- am-In2O3, O atom (bonded to 4 In; 3.07 Å from the defect) at an O vacancy (charge 0; the missing O was bonded to 4 In; nearest metals In at 2.0 Å, In at 2.2 Å, In at 2.5 Å, In at 2.5 Å and In at 3.4 Å): LAK on r2SCAN geometries (remark: such values missed their lab check; a learned potential made the glass; it may ionize in a larger cell) electric quadrupole coupling constant C_Q of the O-17 nucleus 1.22 MHz
- amorphous In-Ga mixed oxide with a molar In-to-Ga ratio of 1:5, O atom (bonded to 3 Ga; 3.09 Å from the defect) at interstitial H (charge +1; as a hydroxyl; nearest metals Ga at 2.4 Å, Ga at 2.5 Å, Ga at 2.6 Å, Ga at 2.8 Å and Ga at 3.1 Å): LAK on r2SCAN geometries (remark: such values missed their lab check; a learned potential made the glass; includes a lasting rearrangement of the glass) electric quadrupole coupling constant C_Q of the O-17 nucleus 6.77 MHz
- amorphous oxide with a metal composition of In:Ga:Zn = 1:4:1, O atom (bonded to 3 Ga at 1.88 to 1.94 Å), defect-free, quenched sample 6: r2SCAN with semicore states (remark: such values missed their lab check; a learned potential made the glass) electric quadrupole coupling constant C_Q of the O-17 nucleus 4.71 MHz
- amorphous In-Ga mixed oxide with a molar In-to-Ga ratio of 2:1, O atom (bonded to 3 In and 1 Ga; 3.24 Å from the defect) at an O vacancy (charge +2; the missing O was bonded to 2 In and 2 Ga; nearest metals In at 2.1 Å, Ga at 2.2 Å, In at 2.2 Å, Ga at 2.5 Å and Ga at 3.7 Å): r2SCAN (remark: such values missed their lab check; a learned potential made the glass) electric quadrupole coupling constant C_Q of the O-17 nucleus 1.91 MHz, η_Q 0.83
- amorphous Ga-Zn mixed oxide with a molar Ga-to-Zn ratio of 5:1, O atom (bonded to 3 Ga; 3.36 Å from the defect) at an O vacancy with one H 2.9 Å away (charge -1; as H on metal; the missing O was bonded to 3 Ga; the metals nearest to the vacant site are Ga at 1.6 Å, Ga at 1.6 Å, Ga at 2.1 Å, Ga at 3.4 Å and Ga at 3.4 Å): HSE06 on r2SCAN geometries (remark: such values missed their lab check; a learned potential made the glass; metals trap two of the electrons) electric quadrupole coupling constant C_Q of the O-17 nucleus 5.06 MHz
- amorphous oxide with a metal composition of In:Ga:Zn = 2:3:1, O atom (bonded to 2 In and 2 Ga at 1.91 to 2.26 Å), defect-free, quenched sample 4: LAK on r2SCAN geometries (remark: such values missed their lab check; a learned potential made the glass) electric quadrupole coupling constant C_Q of the O-17 nucleus 2.51 MHz
- amorphous Ga-Zn mixed oxide with a molar Ga-to-Zn ratio of 1:2, O atom (bonded to 4 Zn; 2.96 Å from the defect) at interstitial H (charge -1; as H on metal; nearest metals Zn at 1.6 Å, Zn at 1.8 Å, Ga at 3.2 Å, Ga at 3.4 Å and Zn at 3.5 Å): LAK on r2SCAN geometries (remark: such values missed their lab check; a learned potential made the glass; usually not the lowest form at this charge; includes a lasting rearrangement of the glass) electric quadrupole coupling constant C_Q of the O-17 nucleus -1.55 MHz
- amorphous oxide with a metal composition of In:Ga:Zn = 5:1:6, O atom (bonded to 4 In; 3.12 Å from the defect) at an O vacancy (charge 0; the missing O was bonded to 2 In and 2 Zn; nearest metals In at 1.7 Å, Zn at 1.7 Å, In at 2.4 Å, Zn at 2.7 Å and Zn at 3.1 Å): LAK on r2SCAN geometries (remark: such values missed their lab check; a learned potential made the glass; the sign means little, as η is near 1) electric quadrupole coupling constant C_Q of the O-17 nucleus 1.53 MHz
- amorphous oxide with a metal composition of In:Ga:Zn = 1:3:2, O atom (bonded to 2 In and 1 Ga; 2.37 Å from the defect) at interstitial H (charge +1; as a hydroxyl; nearest metals Ga at 2.4 Å, In at 2.6 Å, Ga at 2.7 Å, Zn at 2.9 Å and Ga at 3.2 Å): LAK on r2SCAN geometries (remark: such values missed their lab check; a learned potential made the glass) electric quadrupole coupling constant C_Q of the O-17 nucleus 3.37 MHz
- am-InGaZnO4, O atom (bonded to 1 In, 2 Ga and 1 Zn; 3.19 Å from the defect) at an O vacancy with one H 2.6 Å away (charge -1; as H on metal; the missing O was bonded to 1 In, 1 Ga and 1 Zn; the metals nearest to the vacant site are In at 1.5 Å, Ga at 1.6 Å, Ga at 2.6 Å, Ga at 3.5 Å and Ga at 3.6 Å): HSE06 on r2SCAN geometries (remark: such values missed their lab check; a learned potential made the glass; the structure isn't a minimum in HSE06; metals trap two of the electrons, and in HSE06 such forms are almost never as stable as charge +1) electric quadrupole coupling constant C_Q of the O-17 nucleus -2.17 MHz
- amorphous In-Zn mixed oxide with a molar In-to-Zn ratio of 1:1, O atom (bonded to 4 In at 2.03 to 2.32 Å), defect-free, quenched sample 6: LAK on r2SCAN geometries (remark: such values missed their lab check; a learned potential made the glass) electric quadrupole coupling constant C_Q of the O-17 nucleus -4.27 MHz
- amorphous oxide with a metal composition of In:Ga:Zn = 3:1:1, O atom (bonded to 2 In, 1 Ga and 1 Zn at 1.89 to 2.39 Å), defect-free, quenched sample 5: r2SCAN with semicore states (remark: such values missed their lab check; a learned potential made the glass) electric quadrupole coupling constant C_Q of the O-17 nucleus 4.40 MHz
- amorphous Ga-Zn mixed oxide with a molar Ga-to-Zn ratio of 2:1, O atom (bonded to 3 Ga; 3.66 Å from the defect) at an O vacancy holding two H (charge +2; as one H on metal and a hydroxyl; the missing O was bonded to 2 Ga and 2 Zn; nearest metals Ga at 1.7 Å, Ga at 2.3 Å, Zn at 2.4 Å, Zn at 2.5 Å and Ga at 3.5 Å): HSE06 on r2SCAN geometries (remark: such values missed their lab check; a learned potential made the glass) electric quadrupole coupling constant C_Q of the O-17 nucleus 6.01 MHz
- amorphous In-Zn oxide (In:Zn = 1:3), O atom (bonded to 1 In and 3 Zn at 1.93 to 2.18 Å), defect-free, quenched sample 7: LAK on r2SCAN geometries (remark: such values missed their lab check; a learned potential made the glass) electric quadrupole coupling constant C_Q of the O-17 nucleus -1.38 MHz
- amorphous In-Ga-Zn oxide (In:Ga:Zn = 1:2:1), O atom (bonded to 1 In and 2 Ga; 3.69 Å from the defect) at an O vacancy (charge 0; the missing O was bonded to 1 In, 1 Ga and 1 Zn; nearest metals In at 1.3 Å, Ga at 1.7 Å, Zn at 3.2 Å, In at 3.4 Å and Zn at 3.5 Å): HSE06 on r2SCAN geometries (remark: such values missed their lab check; a learned potential made the glass; includes a lasting rearrangement of the glass) electric quadrupole coupling constant C_Q of the O-17 nucleus 5.19 MHz
- amorphous In-Zn mixed oxide with a molar In-to-Zn ratio of 2:1, O atom (bonded to 2 In and 2 Zn; 3.85 Å from the defect) at interstitial H (charge +1; as a hydroxyl; nearest metals Zn at 2.4 Å, In at 2.6 Å, In at 2.7 Å, In at 2.7 Å and Zn at 3.0 Å): HSE06 on r2SCAN geometries (remark: such values missed their lab check; a learned potential made the glass; includes a lasting rearrangement of the glass) electric quadrupole coupling constant C_Q of the O-17 nucleus -3.39 MHz
- amorphous oxide with a metal composition of In:Ga:Zn = 1:1:2, O atom (bonded to 1 Ga and 2 Zn; to 1 In, 1 Ga and 2 Zn without the defect; 2.68 Å from the defect) at an O vacancy holding one H (charge +1; as H on metal; the missing O was bonded to 1 In and 2 Zn; nearest metals Zn at 1.9 Å, Zn at 1.9 Å, In at 2.8 Å, Ga at 3.2 Å and Ga at 3.4 Å): LAK on r2SCAN geometries (remark: such values missed their lab check; a learned potential made the glass) electric quadrupole coupling constant C_Q of the O-17 nucleus 3.53 MHz
- amorphous In-Ga mixed oxide with a molar In-to-Ga ratio of 1:1, O atom (bonded to 1 In and 2 Ga; 3.20 Å from the defect) at an O vacancy (charge +2; the missing O was bonded to 2 In and 1 Ga; nearest metals In at 2.1 Å, In at 2.7 Å, Ga at 3.0 Å, Ga at 3.0 Å and Ga at 3.2 Å): LAK on r2SCAN geometries (remark: such values missed their lab check; a learned potential made the glass; includes a lasting rearrangement of the glass; the sign means little, as η is near 1) electric quadrupole coupling constant C_Q of the O-17 nucleus 4.48 MHz
- amorphous Ga-Zn oxide (Ga:Zn = 1:1), O atom (bonded to 3 Ga; 2.86 Å from the defect) at an O vacancy holding one H (charge +1; as H on metal; the missing O was bonded to 1 Ga and 3 Zn; nearest metals Ga at 1.9 Å, Zn at 2.1 Å, Zn at 2.7 Å, Ga at 2.8 Å and Zn at 3.1 Å): HSE06 on r2SCAN geometries (remark: such values missed their lab check; a learned potential made the glass) electric quadrupole coupling constant C_Q of the O-17 nucleus 6.23 MHz
- amorphous In-Zn mixed oxide with a molar In-to-Zn ratio of 5:1, O atom (bonded to 2 In and 2 Zn at 1.97 to 2.21 Å), defect-free, quenched sample 5: LAK on r2SCAN geometries (remark: such values missed their lab check; a learned potential made the glass) electric quadrupole coupling constant C_Q of the O-17 nucleus 1.71 MHz
- amorphous oxide with a metal composition of In:Ga:Zn = 1:1:4, O atom (bonded to 1 Ga and 2 Zn; to 1 Ga and 3 Zn without the defect; 2.72 Å from the defect) at an O vacancy (charge 0; the missing O was bonded to 2 Ga and 2 Zn; nearest metals Ga at 1.5 Å, Ga at 1.6 Å, Zn at 2.5 Å, Zn at 2.8 Å and Zn at 3.3 Å): LAK on r2SCAN geometries (remark: such values missed their lab check; a learned potential made the glass; includes a lasting rearrangement of the glass) electric quadrupole coupling constant C_Q of the O-17 nucleus 4.39 MHz
- amorphous In-Zn mixed oxide with a molar In-to-Zn ratio of 1:2, O atom (bonded to 3 In and 1 Zn at 2.07 to 2.33 Å), defect-free, quenched sample 7: r2SCAN with semicore states (remark: such values missed their lab check; a learned potential made the glass) electric quadrupole coupling constant C_Q of the O-17 nucleus -1.49 MHz
- amorphous Ga-Zn mixed oxide with a molar Ga-to-Zn ratio of 1:5, O atom (bonded to 4 Zn; 2.71 Å from the defect) at an O vacancy with one H 2.8 Å away (charge -1; as H on metal; the missing O was bonded to 1 Ga and 2 Zn; the metals nearest to the vacant site are Zn at 1.5 Å, Ga at 1.6 Å, Zn at 1.9 Å, Zn at 3.2 Å and Zn at 3.5 Å): HSE06 on r2SCAN geometries (remark: such values missed their lab check; a learned potential made the glass; metals trap two of the electrons, and in HSE06 such forms are almost never as stable as charge +1) electric quadrupole coupling constant C_Q of the O-17 nucleus 3.27 MHz
- amorphous oxide with a metal composition of In:Ga:Zn = 3:2:1, O atom (bonded to 2 In and 2 Ga; 2.51 Å from the defect) at an O vacancy holding one H (charge -1; as H on metal; the missing O was bonded to 2 In and 2 Ga; nearest metals Ga at 1.7 Å, Ga at 1.9 Å, In at 2.9 Å, In at 3.4 Å and In at 3.4 Å): HSE06 on r2SCAN geometries (remark: such values missed their lab check; a learned potential made the glass; it may ionize in a larger cell; metals trap two of the electrons, and in HSE06 such forms are almost never as stable as charge +1; includes a lasting rearrangement of the glass) electric quadrupole coupling constant C_Q of the O-17 nucleus 3.47 MHz